First-principles data

Compound, Symmetry, Case, Functional, Remark, Result
indium gallium antimonide (InGa2Sb3), Cmc2_1, "(110) facet, 13.0 Å film", rMS-RPBEl, -, VBM depth below vacuum 4.47 eV
lithium magnesium platinum antimonide (LiMgPtSb), F-43m, "(110) facet, 6.9 Å film", r2SCAN+rVV10, -, DOS near E_F (about ±0.2 eV) 0.235 states/eV per atom
Ta5Ti3C8, C2/m, "neutral C vacancy (site 2 of 3), 32-atom cell", r²SCAN, -, DOS near E_F (about ±0.4 eV) 0.291 states/eV per atom
Mg-Cu-Zn compound MgCu3Zn9, P-1, "neutral Zn-site vacancy (VZn) (12-fold site), 26-atom cell, from the pure elements", MACE-MPA-0 (machine-learned potential), -, formation energy 0.72 eV
V2Ir3Al, P4/mmm, -, GGA-PBEsol, -, DOS near E_F (about ±0.2 eV) 0.772 states/eV per atom; Voigt–Reuss–Hill shear modulus 144.7 GPa; Hill-averaged Young's modulus 370.3 GPa; c11 529.8 GPa; c12 118.5 GPa; c13 207.8 GPa
InGaP2, R-3m, "Hg substituting for In, 1 in 8", GGA-PBEsol, "doubtful: the moment doesn't fit the electron count, so bands are partly filled on this k-mesh", cell spin magnetic moment 0.554 μB; largest on-site spin moment 0.050 μB
antiperovskite Sr3SnO, Pm-3m, -, HSE, -, formation energy -1.58 eV atom⁻¹
La2AuP2O, C2/m, "(110) surface, 11.9 Å film", r²SCAN, -, EA 2.37 eV
BaAuZn2Ga, I4mm, "neutral Au vacancy, 25-atom cell, from the pure elements", GGA-PBEsol, -, formation energy 1.71 eV
calcium palladium fluoride (CaPdF5), C2/c, "O replacing F (OF) (site 1 of 3), 5% O", GGA-PBEsol, "doubtful: a missing or small moment may come from starting with too little spin, or none", cell spin magnetic moment 1 μB; largest on-site spin moment 0.405 μB
Sc-Ag-Zn-Ga compound Sc4Ag2ZnGa, R-3m, "(11-20) facet, 11.8 Å film", GGA-PBEsol, -, electron work function 3.85 eV
(001) PtSTe surface, P2_1/m, 13.4 Å film, HSE, doubtful: it includes the strain energy of another functional's geometry, surface energy per unit area 0.87 J/m^2
BaIrO3 (barium iridate), C2/c, -, GGA-PBEsol, -, DOS near E_F (about ±0.4 eV) 0.596 states/eV per atom
Zr-Ti-Pt-Pd compound ZrTiPt2Pd4, P4/mmm, -, HSE, -, "E_mix (ref. ZrPtPd2 and TiPtPd2, both P4/mmm) 4.805 meV per atom"
tantalum niobium carbide (Ta3Nb5C4), P3m1, "W replacing Ta (WTa) (site 1 of 3), 1 in 12", r²SCAN, -, DOS near E_F (about ±0.4 eV) 0.340 states/eV per atom
La-Pt-Au compound La2Pt2Au, P4/mbm, "neutral Au antisite on the La site (AuLa), 30-atom cell", GGA-PBEsol, -, DOS near E_F (about ±0.4 eV) 0.498 states/eV per atom